Calculated properties

non-crystalline In–Ga–Zn oxide with [In]:[Ga]:[Zn] = 2:3:1, O atom (bonded to 2 Ga and 2 Zn; to 2 Ga and 1 Zn without the defect; 2.37 Å from the defect) at interstitial H (charge -1; as a hydroxyl; nearest metals In at 2.3 Å, Ga at 2.5 Å, Ga at 2.6 Å, Ga at 2.7 Å and Zn at 3.0 Å) / DFT-r2SCAN (remark: such values missed their lab check; a learned potential made the glass; metals trap two of the electrons, and in HSE06 such forms are almost never as stable as charge +1; includes a lasting rearrangement of the glass; the sign means little, as η is near 1) / ¹⁷O C_Q: 3.29 MHz / asymmetry parameter of the nuclear quadrupole interaction: 0.99
reaction 5 Ti(CH3)2Cp2(g) + 6 SiH3Cl(g) → Ti5Si3(s) + 10 CpH(g) + 3 SiH2Cl2(g) + 5 C2H4(g) + 6 H2(g) / ωB97M-V with measured sublimation enthalpies and rev-vdW-DF2's formation energy of the solid (remark: this method missed its lab check) / ΔrH(298 K): 4.60 eV
tetragonal (P42/nmc) phase of Hf0.5Zr0.5O2 doped with Ag on 6.25% of cation sites, with 4.69% of the O sites vacant for charge compensation, stress-free, one quasi-random Hf15Zr15Ag2O61 cell / r²SCAN+rVV10 (remark: the tetragonal cell is distorted, and is tetragonal only on average) / crystal density: 8.104 g/cm³ / effective frequency of the polar phonons: 262 cm^-1
zinc on the silicon site near the interface of a-SiO2 on a-InGaZnO4, 0.8 Å into the amorphous SiO2 from interface 2, at a site bonded to 4 O / HISS (remark: one site in one model; includes a wider rearrangement of the stack; involves a charge at which the stack's own anions bond to each other; not converged with the cell's size; the same calculation in HSE06 missed its lab check) / effective U for charge state -1: -0.29 eV
gaseous SnBr2, name: tin dibromide / binary-encounter-Bethe (BEB) theory on Hartree-Fock orbitals with an ωB97M-V threshold (remark: this method missed its lab check) / peak value of the total electron ionisation cross-section Q_ion: 12.2 Å²
bare, unpassivated (001) surface of the C54 polymorph of TiSi2, C atom (bonded to 3 H and C, and to Ti of the surface) of intact adsorbed Ta(NtBu)(NEt2)3, coverage 0.64 per nm² / PBEsol ΔSCF on r²SCAN+rVV10 geometries (remark: its lab check passed, but had no case like this; the thin slab distorts; the surface is metastable, as it has a lower form; partly dissociated, with a bond stretched by over 18%; at best metastable, as a reacted form is lower; a bond of the surface opens) / C 1s core-level binding energy relative to EF (calibrated against one experimental peak): 285.05 eV
W [Im-3m], (12 5 5) surface, unreconstructed, vicinal to (211) / r²SCAN+rVV10 on rescaled PBEsol geometries (remark: not checked against measurements; run without spin, though a magnetic state lies lower) / workfunction: 4.32 eV
clean amorphous InGaZnO4 surface, C atom (in C2H6N; bonded to 3 H and N; C-N 1.48 Å; one of 2 alike) of the adsorbed product of the step Hf(NMe2)3* → Hf(NMe2)2* + NMe2* (earlier: Hf(NMe2)4 dissociates at its bond to NMe2), coverage 0.86 per nm² / PBEsol ΔSCF on r²SCAN+rVV10 geometries (remark: its lab check passed, but had no case like this; one small patch, and a learned potential made the glass; the product may have lower forms) / BE(C 1s) relative to E_vac of the surface prior to adsorption (single-line experimental calibration): 291.44 eV
H interstitial impurity inside a free-standing octahedral (1T) ZrSe2 monolayer / rev-vdW-DF2 (remark: depends on the cell's size; the same atoms are lower as another defect; not checked against measurements) / binding energy of the free neutral atom to the sheet (positive if bound): 1.46 eV
initially clean Al(100) with 12.6 F atoms added per nm², recoil ejection of F from the surface, kick along the outward normal to the F atom, which has 2 F-Al bonds to the surface and is outermost, 1.27 nm² cell at 0 K, one trajectory after a recoil of 9.717 eV / r²SCAN molecular dynamics (remark: the fragment may still share charge with the slab where its flight was stopped) / height of the F atom above its initial position at 5.56 fs: 0.54 Å / height of the F atom above its initial position at 11.84 fs: 1.07 Å / height of the F atom above its initial position at 17.94 fs: 1.51 Å / height of the F atom above its initial position at 26.51 fs: 2.05 Å / height of the F atom above its initial position at 36.59 fs: 2.58 Å / height of the F atom above its initial position at 46.11 fs: 3.02 Å
copper dialuminide (CuAl2) [I4/mcm, #140], free-standing (100) slab, 0.8 nm thick,, 8 atomic layers, both faces Al-terminated and cut 1.09 Å above the next Al layer, with 3.5 N atoms/nm² adsorbed in an ordered layer on the top face, 300 K, current along [001] / RPBE on rescaled r²SCAN geometries (remark: not checked against measurements; partly reconstructed from the ideal cut) / ballistic-limit G/W (chemical potential shift Δμ = -0.2 eV): 4.92 G₀/nm / ballistic-limit G/W (chemical potential shift Δμ = -0.1 eV): 5.37 G₀/nm / ballistic-limit G/W (chemical potential shift Δμ = +0.1 eV): 4.75 G₀/nm / ballistic-limit G/W (chemical potential shift Δμ = +0.2 eV): 4.57 G₀/nm
clean rutile SnO2 (110) surface, ordered monolayer of the thiol C11H24S (R-SH → RS* + H*, R = undecyl, H* on a surface anion) / BEEF-vdW on rev-vdW-DF2 geometries (remark: this kind of calculation missed its lab check; sensitive to the slab's thickness) / most favourable monolayer density in terms of energy per molecule (of 2.33, 3.11 and 4.66): 2.33 molecules/nm²
Pt(CH2CHCH2)2* → Pt(CH2CHCH2)(CH2CHCH)* + H* on Si-terminated PtSi(011) (b < a < c) with 17.7 Pt nm⁻² preadsorbed, 1.58 nm² cell / r²SCAN+rVV10//rev-vdW-DF2 (remark: the same calculation in rev-vdW-DF2 missed its lab check on clean surfaces' barriers; DFT didn't follow the whole path) / apparent activation energy relative to the gas-phase reactant: -2.31 eV
4H-carborundum, Mg atom occupying a Si lattice site paired with a Sc atom occupying a Si lattice site (Mg(Si)–Sc(Si)), 4H polytype, charge 0, spin 3/2, on the hexagonal site of Si and the quasi-cubic site of Si, about Cs symmetry, nucleus: Mg with 4 C at 2.08 to 2.12 Å, part of the defect, 2.08 Å from the atom with the most spin / DFT-HSE06 (remark: the ground state is unsure; the isotropic part lacks core polarization) / isotropic HFCC of magnesium-25: 9.25 MHz / b(²⁵Mg) = (A∥ − a)/2: 0.82 MHz
Mo segregant at the Ta-terminated Ir(111)/WC-type TaN(0001) coincidence interface, one solute atom per 1.02 nm², matched at 16:13 surface cells, rotated by 13.9°, TaN strained by 2.7% and 2.7% / RPBE (remark: the same calculation in r2SCAN missed its lab check; an idealized interface, with no sites tried inside the TaN; the conductor would break within itself first) / solute-induced change in the work of separation per solute atom in the Rice-Wang model, solute on the TaN side after fracture (negative = embrittling): 1.59 eV
ZnO (space group P63mc) with 2.08% Ge occupancy of the Zn sites (8.8×10²⁰ Ge atoms per cm³), periodic array of neutral dopants, at the undoped r2SCAN lattice, site symmetry 3m, no spin-orbit coupling / DFT-r2SCAN (remark: not checked against measurements) / dopant scattering strength for electrons 1.05 eV from the band edge at scattering vector 0.60 Å⁻¹, as rms matrix element times cell volume: 100 eV Å³
Al(CH3)F2* → AlF2* + CH3* on Al-terminated Ni2Al3(10-11) / RPBE//rev-vdW-DF2 (remark: this method puts whole depositions too far uphill) / reaction energy at infinite separation of the adsorbed species: 0.34 eV
aluminium nitride (AlN), S atom occupying a N lattice site paired with a Zr atom occupying an Al lattice site (S(N)–Zr(Al)), charge -1, spin 1/2, about C1 symmetry, nucleus: Al with 3 N at 1.85 to 1.87 Å and 1 S at 2.18 Å, 3.76 Å from the atom with the most spin / PBEsol on HSE06 geometries (remark: the ground state is unsure) / ²⁷Al nuclear quadrupole coupling constant (NQCC): 8.25 MHz / Voronoi atomic spin population ρ: 0.019 electrons
tantalum monocarbide (TaC) [Fm-3m, #225], P at a vacancy trap on the Ta sublattice / DFT-r2SCAN (remark: not checked against measurements; the small cell strains the interstitial, raising its energy) / base-10 logarithm of the number of vacancies per host atom needed to bind half of the phosphorus atoms at 100 °C: -79.5 / base-10 logarithm of the number of vacancies per host atom needed to bind half of the phosphorus atoms at 400 °C: -44.1 / base-10 logarithm of the number of vacancies per host atom needed to bind half of the phosphorus atoms at 800 °C: -27.8
the aqueous cleavage of the Ge-Ge bond of Ge(OH)F2-GeH3 (a cluster model of germanium) by water, 3 further explicit waters, in pure water, an alternative to the lowest path found, direct path with no adduct / r²SCAN-D4/SMD//B3LYP-D4 (remark: this method missed its lab check; ωB97M-V's barriers for Ge and SiGe are far above those from measured etch rates) / effective activation Gibbs energy at 25 °C (maximum rise above the lowest preceding minimum, reactants included): 161.1 kJ mol⁻¹
MoP [P-6m2], free-standing 1.13 nm thick (11-20) film, 7 atomic layers, with 5.6 Cl atoms/nm² adsorbed in an ordered layer on the top face, 300 K, current along [1-100] / RPBE on rescaled r²SCAN geometries (remark: not checked against measurements; functionals differ widely on its moments; the adsorbed atoms are so close that they probably repel and overlap) / ballistic conductance per unit width G/W: 4.20 G₀/nm / ballistic conductance normalised to cross-sectional area: 0.286 ×10¹⁵ S/m² / ballistic conductance per unit area relative to bulk: 0.479 / bulk-normalized conductivity (CRTA, same τ as bulk): 0.157 / relative contribution of the majority spin channel to the total ballistic conductance: 48 %
quartz (silicon dioxide) [P3_221, #154], N atom occupying an O lattice site paired with interstitial H (N(O)–H(i)), net spin 1 μB at charge -1 and 0 μB at charge -2, in a metastable form at charge -2 / DFT-HSE06 (remark: one charge is never the lowest (negative U); the pair isn't bound at some charges; such energies were too low in their lab check) / vertical absorption energy for exciting an electron from the defect at charge -2 to the conduction band: 3.86 eV / vertical emission energy for radiative hole capture at charge state -2: 3.96 eV
VN [P-6m2], Ga on V's site / PBEsol on r²SCAN geometries (remark: not checked against measurements) / dissolution energy of Ga with elemental bulk Ga and V as reference states: 4.74 eV
pristine Cu(111) slab, band of the C-O stretch of CO bonded to Mo (the higher in wavenumber of 2 such; one mode per cell) at the reacting site after the step Mo(CO)6 → Mo(CO)5* + CO*, 0.9 nm² cell / r²SCAN+rVV10 (remark: not checked against measurements; the product may have lower forms) / IR intensity per cell with the field normal to the surface: 670 km/mol
aqueous conversion of [Pt(C2H6NO)(OH)3(H2O)] (octahedral, singlet, ligand bound by 1 alcohol O and 1 amine N) to [Pt(C2H7NO)(OH)4(H2O)] (octahedral, singlet, ligand bound by 1 amine N, protonated at alcohol O), balanced by liquid water; ligand, in any protonation state: ethanolamine / ωB97M-V/SMD//B3LYP-D4 with no outer waters (remark: not checked against measurements) / standard Gibbs energy difference (products − reactants) at 25 °C: 11.4 kJ mol⁻¹
gas-phase silylation Co(acac)2 + SiHCl3 = Co(SiCl3)(acac) + Hacac, Hacac: acetylacetone (enol), acac: acetylacetonate / ωB97M-V//ωB97X-D3(BJ) / Eckart tunneling correction factor for the highest transition state at 100 °C: 1 / Eckart tunneling correction factor for the highest transition state at 200 °C: 1 / Eckart tunneling correction factor for the highest transition state at 300 °C: 1 / Eckart tunneling correction factor for the highest transition state at 400 °C: 1
hafnium zirconate (HfZrO4) [Pc, #7], Sr atom occupying a Hf lattice site paired with a Ti atom occupying a Hf lattice site (Sr(Hf)–Ti(Hf)), polar orthorhombic phase, Hf and Zr in alternate (001) planes, charge -1, spin 1/2, about C1 symmetry, nucleus: Ti with 6 O at 1.77 to 2.22 Å, part of the defect, 3.87 Å from the atom with the most spin / PBEsol on HSE06 geometries (remark: not checked against measurements; this charge is never the stable one) / e²qQ/h of ⁴⁷Ti: -36.6 MHz
the aqueous cleavage of the Al-N bond of Al(OH)F(H2O)-NHAl(OH)2(H2O) (a cluster model of AlN) by HF2⁻, 3 further explicit waters, etchant at 1 mol/L, a path on which the metal first binds the new group / PBE0-D3(BJ)/SMD//B3LYP-D4 (remark: this method missed its lab check; rough, as its top isn't a saddle; the metal has fewer neighbors than in many solids, so may react far more easily than its film; the metal may hold too few waters; ωB97M-V's barriers on metals are below measured ones; forms with a further bridge, which can be much lower, were left out) / effective activation Gibbs energy at 25 °C (maximum rise above the lowest preceding minimum, reactants included): 37.6 kJ mol⁻¹ / log10 of the per-bond transition state theory rate in s⁻¹ at 25 °C in 1 M etchant: 6.2
alpha-bismuth(III) telluride, Sb atom occupying a Te lattice site (Sb(Te)), on the 6c site with 3 Bi + 2 Te neighbours at a mean 3.36 Å / DFT-HSE06 (remark: a charge may not be stable; this method missed its lab check) / highest stable charge state: 1 e / lower limit of the stable charge states: -1 e
dinickel silicide (Ni2Si) [Pnma, #62], free-standing (100) slab, 0.74 nm thick,, 18 atomic layers, both faces Ni-terminated and cut 0.63 Å above the next Ni layer / RPBE on rescaled r²SCAN geometries (remark: this method missed its lab check on elements' work functions) / electron work function: 4.52 eV
rock-salt MgO with 1 Ga for Mg and 1 Li for Mg in 16 formula units, lowest arrangement found, stress-free, space group I4/mmm, pseudocubic axes a ≤ b ≤ c, single domain at 0 K and fixed strain / r²SCAN+rVV10 with PBEsol's Born charges and ε∞ (remark: this method missed its lab check; r2SCAN+rVV10 misses the rise in permittivity seen in real (Be,Mg)O films) / average static permittivity ⟨εs⟩: 10.2 / static dielectric tensor component εaa: 10.3 / total (electronic + ionic) dielectric constant along b: 10.3 / static dielectric constant along c: 10.1
HCl* dissociation to Cl* + H* on Si-terminated NbSi2(10-12) at a preadsorbed F density of 13.7 nm⁻², 1.53 nm² cell / rev-vdW-DF2 (remark: this method missed its lab check on clean surfaces' barriers; the surface itself rearranges; the layer rearranges into a higher form than its reference, and a lower one may exist; may include a further rebuilding of the surface; the clean surface was searched harder than the layer; the clean surface's value is doubtful) / coverage-induced shift of the transition-state energy from its clean-surface value, both relative to the gas phase: 0.31 eV